DFT results

Compound  Space group  System  Theory  Remark  Energy of formation [eV]
LaCu$_{2}$Zn$_{2}$  I4/mmm  neutral Cu self-interstitial, vs. pure elements, 25 atoms/cell  PET-OMat-S (machine-learned potential)  -  0.70
Ba$_{3}$CaTe$_{4}$  Cmmm  neutral antisite Ca on the Ba sublattice (site 2 of 2), vs. pure elements, 32 atoms/cell  r²SCAN+D3(BJ)-ATM  doubtful: it includes the strain energy of another functional's geometry  0.51
InGa$_{2}$AlAs$_{4}$  Pm  neutral As monovacancy (next to 2 Al, 1 Ga and 1 In), vs. pure elements, 32 atoms/cell  r²SCAN  -  3.34
Cr3Si-type Nb$_{3}$Sb  -  neutral antisite Sb on the Nb sublattice, antimony-rich, 32 atoms/cell  r²SCAN  -  1.85
Sc3Si5  P1  neutral Si vacancy (3-fold site), 32-atom cell, Si-rich  r²SCAN  -  1.32
NaInGe2O6  C2/c  neutral Ge vacancy, 40-atom cell, from the pure elements  PBEsol+D3(BJ)  doubtful: it includes the strain energy of another functional's geometry  8.38
Cu$_{2}$Ti$_{3}$O$_{8}$  C2/m  neutral Ti monovacancy (site 2 of 2), vs. pure elements, 26 atoms/cell  r²SCAN+D3(BJ)  not the ground state; doubtful: it includes the strain energy of another functional's geometry  13.76
Ru$_{3}$P$_{2}$  P$\bar{3}$m1  neutral antisite Ru on the P sublattice, phosphorus-rich, 30 atoms/cell  GAM  doubtful: it includes the strain energy of another functional's geometry  5.02